First-principles data

HSE06 (partly with r²SCAN force constants) + T-matrix and Boltzmann transport run on zinc-blende carborundum, Sc_{C} defect, charge state +3, Sc relaxed off-center, resembling an interstitial–vacancy pair, free-carrier scattering neglected (remark: the same calculation in r2SCAN missed its lab check on dopants that give free carriers; the defect's scattering is probably a little low; from a small supercell, whose images affect the defect strongly; rough, as an atom is too loosely held to be harmonic) finished: defect density threshold for 10% suppression of κ_ph at T = 300 K = 1.3e+18 cm^-3, defect density threshold for 50% suppression of κ_ph at T = 300 K = 2.4e+19 cm^-3
r²SCAN + T-matrix and Boltzmann transport run on zinc-blende GaAs [F-43m], interstitial Ni, neutral (remark: this method missed its lab check) finished: defect density threshold for 10% suppression of κ_ph at T = 300 K = 9.5e+18 cm^-3, defect density threshold for 50% suppression of κ_ph at T = 300 K = 1.7e+20 cm^-3
PBEsol (partly with r²SCAN force constants) + T-matrix and Boltzmann transport run on wurtzite GaN [P63mc], As on N's site, neutral, averaged over directions (remark: the same calculation in r2SCAN missed its lab check) finished: defect density threshold for 10% suppression of κ_ph at T = 300 K = 6.8e+18 cm^-3, defect density threshold for 50% suppression of κ_ph at T = 300 K = 1.1e+20 cm^-3
PBEsol (partly with r²SCAN force constants) + T-matrix and Boltzmann transport run on diamond (carbon), Y_{C} defect, charge-neutral, 1 unpaired spin (remark: the same calculation in r2SCAN missed its lab check; leaves out scattering by the defect's spin or reorientation; from a small supercell, whose images affect the defect strongly; rough, as an atom is too loosely held to be harmonic; rough, as its distortion may be an artifact of one k-point) finished: defect density threshold for 10% suppression of κ_ph at T = 300 K = 9.6e+17 cm^-3, defect density threshold for 50% suppression of κ_ph at T = 300 K = 1.2e+19 cm^-3
HSE06 (partly with r²SCAN force constants) + T-matrix and Boltzmann transport run on AlN (aluminium nitride), Ni_{i} defect, uncharged defects, mean over crystal directions (remark: the same calculation in r2SCAN missed its lab check) finished: defect density threshold for 10% suppression of κ_ph at T = 300 K = 4.3e+18 cm^-3, defect density threshold for 50% suppression of κ_ph at T = 300 K = 7.6e+19 cm^-3
HSE06 (partly with r²SCAN force constants) + T-matrix and Boltzmann transport run on Si (elemental silicon), Ag_{Si} defect, defects of charge +1, ignoring scattering from mobile carriers (remark: the same calculation in r2SCAN missed its lab check on dopants that give free carriers; may not be converged in the phonon mesh; rough, as its electronic state depends on the k-points; rough, as an atom is too loosely held to be harmonic; the force constants are rough) finished: defect density threshold for 10% suppression of κ_ph at T = 300 K = 6.9e+17 cm^-3, defect density threshold for 50% suppression of κ_ph at T = 300 K = 1.5e+19 cm^-3
HSE06 (partly with r²SCAN force constants) + T-matrix and Boltzmann transport run on c-boron monoarsenide, N_{As} defect, charge state q = 0 (remark: the same calculation in r2SCAN missed its lab check) finished: defect density threshold for 10% suppression of κ_ph at T = 300 K = 6.9e+17 cm^-3, defect density threshold for 50% suppression of κ_ph at T = 300 K = 7.8e+18 cm^-3
HSE06 (partly with r²SCAN force constants) + T-matrix and Boltzmann transport run on corundum-type gallium sesquioxide, vacancy on the O sublattice, defects of charge +2, no scattering by free electrons or holes, mean over crystal directions (remark: the same calculation in r2SCAN missed its lab check on dopants that give free carriers; the defect's scattering is probably a little low; the change in the bonds probably reaches beyond the atoms calculated; a lower structure may have been missed; this charge state may not be the stable one) finished: defect density threshold for 10% suppression of κ_ph at T = 300 K = 6.3e+19 cm^-3, defect density threshold for 50% suppression of κ_ph at T = 300 K = 9.2e+20 cm^-3